Compound, Space group, System, Method, Workfunction [eV]
LuCuAsO, P4/nmm, (201) surface, r2SCAN, 4.1
Y4SnN3, "P63/mmc, No. 194", (10-12)-oriented surface, r2SCAN, 2.9
Sc2GeSe, "I41/amd, No. 141", (100)-oriented surface, r2SCAN, 4.1
Y6CdTl5, "Cmmm, No. 65", (100)-oriented surface, r2SCAN, 3.6